Calculated properties

Mo interface diffusion at the Rh(111) ∥ α-quartz SiO₂(0001) CSL interface (O-terminated), 13:4 coincidence cell, rotation angle 13.9°, SiO₂ strained by -1.5% and -1.5%
functional: PBEsol
remark: the same calculation in r2SCAN missed its lab check; an idealized interface; metastable, as the host can rebuild around the defect; not relaxed in its magnetic state
segregation energy relative to the most stable site in bulk Rh (negative = favourable): -1.08 eV

Mg-doped Σ9 (114)[11̄0] symmetric tilt grain boundary in fcc Rh, areal solute density 0.82 atoms/nm²
functional: RPBE
remark: the same calculation in r2SCAN missed its lab check
E_seg at the most stable site (reference: most stable site in bulk Rh, negative = bound): -0.63 eV